Compound & Space group & Case & Functional & Remark & Result & experimental value \\
\hline
CuGePS & R3m & +4.5% shear strain between [0001] and [1-100] & r²SCAN & - & DOS within ~0.2 eV of E_F 0.043 states/eV per atom; ΔE vs. the undeformed cell 5.075 meV per atom; shear stress 1.906 GPa & - \\
rhombohedral GaNi2BiO6 & R3, no. 146 & -3.6% biaxial strain in the (11-20) plane & LDA & - & DOS within ~0.2 eV of E_F 0.298 states/eV per atom; spin polarization near the Fermi level -61.17 %; maximum site-projected spin moment 1.279 μB & - \\
tetragonal MgAu4Ca5 & P4/mmm, no. 123 & +2.4% uniaxial strain along [001] & r2SCAN+D3(BJ) & - & DOS within ~0.2 eV of E_F 0.673 states/eV per atom & - \\
tetragonal MoCs2Br5I & I4mm, no. 107 & on the lattice of Rb2MoBr5I & PBEsol & - & DOS within ~0.2 eV of E_F 0.607 states/eV per atom; spin polarization near the Fermi level 100 %; maximum site-projected spin moment 1.589 μB & - \\
orthorhombic SnIn3Au2Co2 & Pmm2, no. 25 & - & PBEsol & - & DOS within ~0.2 eV of E_F 0.749 states/eV per atom; spin polarization near the Fermi level -36.74 %; maximum site-projected spin moment 0.921 μB & - \\
V5RuFe4 & P4/mmm & - & MGGAC & doubtful & DOS within ~0.2 eV of E_F 0.935 states/eV per atom; spin polarization near the Fermi level 33.47 %; maximum site-projected spin moment 2.025 μB & - \\
tetragonal Pd8Fe & I4/mmm, no. 139 & - & r²SCAN & - & DOS within ~0.2 eV of E_F 0.784 states/eV per atom; spin polarization near the Fermi level -44.15 %; maximum site-projected spin moment 3.487 μB & - \\
tetragonal AlNb2Ti & P42/mmc, no. 131 & - & PBEsol+SOC & - & DOS within ~0.2 eV of E_F 1.351 states/eV per atom & - \\
monoclinic Sn3Ni3Pd & Cm, no. 8 & - & HSE06 & - & DOS within ~0.2 eV of E_F 0.384 states/eV per atom & - \\
tetragonal Al2NiRu2 & I4mm, no. 107 & +1.2% uniaxial strain along [001] & r²SCAN & - & DOS within ~0.2 eV of E_F 0.982 states/eV per atom; ΔE vs. the undeformed cell 1.004 meV per atom; tension-positive uniaxial stress 2.103 GPa & - \\
rhombohedral Zn2Zr5C3 & R-3m, no. 166 & - & optB86b-vdW & - & DOS within ~0.2 eV of E_F 0.625 states/eV per atom & - \\
CaRhSe3 & Cmcm & +2% biaxial strain in the (001) plane & LAK & - & DOS within ~0.2 eV of E_F 0.554 states/eV per atom & - \\
cubic AlCo2Mo & Fm-3m, no. 225 & - & r²SCAN & - & DOS within ~0.2 eV of E_F 0.539 states/eV per atom; mean magnitude of the group velocity on the Fermi surface 3.157 10⁵ m/s; spin polarization near the Fermi level 95.50 %; maximum site-projected spin moment 1.375 μB & - \\
MnPd2In & Fm-3m & +3% biaxial strain in the (001) plane & HISS & - & DOS within ~0.2 eV of E_F 0.290 states/eV per atom; spin polarization near the Fermi level -8.10 %; maximum site-projected spin moment 4.559 μB & unstrained MnPd2In (cubic, Fm-3m): ordered moment = 4.3 μB (for Mn, 4.2 K) \\
rhombohedral Al3Rh3Si & R-3m, no. 166 & - & optB86b-vdW & - & DOS within ~0.2 eV of E_F 0.527 states/eV per atom & - \\
HfV5Cr2 & I4/mmm & - & PBEsol & - & DOS within ~0.2 eV of E_F 1.581 states/eV per atom; arithmetic mean of the Voigt and Reuss shear moduli 35.63 GPa; Young's modulus (Voigt–Reuss–Hill average) 100.6 GPa; C11 283.8 GPa; C12 147.2 GPa; C13 143.7 GPa & - \\
CoPtNi2Ag4 & I4mm & - & HSE06 & - & DOS within ~0.2 eV of E_F 0.315 states/eV per atom; spin polarization near the Fermi level -20.91 %; maximum site-projected spin moment 2.510 μB & - \\
PtCu2Al3 & P-3m1 & - & WC & - & DOS within ~0.2 eV of E_F 0.236 states/eV per atom & - \\
orthorhombic WAs2 & Cmc21, no. 36 & - & rSCAN & - & DOS within ~0.2 eV of E_F 0.180 states/eV per atom & - \\
orthorhombic MnB4 & Immm, no. 71 & - & N12 & - & DOS within ~0.2 eV of E_F 0.163 states/eV per atom; spin polarization near the Fermi level -21.46 %; maximum site-projected spin moment 0.542 μB & - \\
Ta6Te3S & Amm2 & at 4 GPa & vdW-DF & doubtful & DOS within ~0.2 eV of E_F 0.604 states/eV per atom & - \\
orthorhombic Cu2BaSi & Pmmn, no. 59 & on the lattice of BaNi2Si & TM & - & DOS within ~0.2 eV of E_F 0.411 states/eV per atom & - \\
cubic AsTe & Fm-3m, no. 225 & +1% uniaxial strain along [001], other dimensions held & LDA & - & DOS within ~0.2 eV of E_F 0.504 states/eV per atom; mean magnitude of the group velocity on the Fermi surface 15.66 10⁵ m/s; ΔE vs. the undeformed cell 1.243 meV per atom; tension-positive uniaxial stress 1.618 GPa & - \\
orthorhombic WYO4 & Cmmm, no. 65 & +3% biaxial strain in the (010) plane & r²SCAN & - & DOS within ~0.2 eV of E_F 0.414 states/eV per atom; ΔE vs. the undeformed cell 35.31 meV per atom; average in-plane stress (tensile positive) 14.05 GPa & - \\